DFT (PBE) gives Ba2SeCl2 (P-3m1) a volume per atom of 35 Å3/atom. r²SCAN+rVV10 predicts that monoclinic Ta6TeSe2 (C2/m, No. 12) has a calculated electronic band gap of 0.0 eV. DFT (PBE) gives LiCu3TiSe4 (P-43m) a theoretical density of 4.89 g/cc, an energy relative to competing phases of -47 meV atom⁻¹ and a cohesive energy E_c of 3.83 eV/atom. DFT (PBE) gives hexagonal CsFeSiO4 (P6_3, No. 173) a calculated direct band gap of 1.81 eV.